Simulation summary

Ga3Np [P4/mmm, tetragonal], +0.75% uniaxial strain along [110]; DFT (PBEsol) (remark: not the ground state); lattice constant a: 4.195 Å; lattice constant c: 4.206 Å; density: 10.01 g/cm³; mean distance to the nearest neighbour: 2.954 Å; shortest distance from Np to its first shell of neighbours: 2.954 Å; longest distance from Np to its first shell of neighbours: 2.979 Å
In8As7Sb [P-4m2, tetragonal]; HSE06 hybrid DFT; calculated band gap: 0.3 eV
Ga2Zn4La [Cmmm, orthorhombic], at 20 GPa; r2SCAN meta-GGA; density of states within about 0.2 eV of the Fermi level: 0.245 states/eV per atom
AlNi2Cr [P4/mmm, tetragonal]; DFT (PBEsol); net magnetic moment: 0.7 μB per atom
Sc4SiGeS2 [P2/m, monoclinic]; optB88-vdW (remark: doubtful: it includes the strain energy of another functional's geometry); formation energy: -1.5 eV per atom
Ga6S2Se2Te5 [C2/m]; rev-vdW-DF2; volume: 26 Å³ per atom
Zn6La2Ca [P6/mmm, hexagonal]; PET-OMat-S (machine-learned potential); elastic constant C44: 16.09 GPa; Poisson's ratio (Hill average): 0.325; longitudinal speed of sound in a polycrystal: 3.466 km/s; transverse speed of sound in a polycrystal: 1.764 km/s; elastic Debye temperature: 207.5 K
Rh4Co4W [Cm, monoclinic], +2% biaxial strain in the (100) plane, other dimensions held; HSE06 hybrid DFT; net magnetic moment: 1.0 μB per atom
SnPb4Se3Te2 [R3m, rhombohedral], -1.5% biaxial strain in the (11-20) plane; DFT (PBEsol); energy relative to the unstrained cell: 4.212 meV/atom; mean in-plane stress, positive in tension: -1.523 GPa
Zn2Pb4N2AsP [Pm, monoclinic]; HSE06 hybrid DFT; calculated band gap: 0.5 eV
NbSrS3 [Pm-3m, cubic]; r2SCAN meta-GGA; formation energy: -1.6 eV per atom
Bi3CoMn [Cmmm, orthorhombic]; r2SCAN meta-GGA; net magnetic moment: 0.9 μB per atom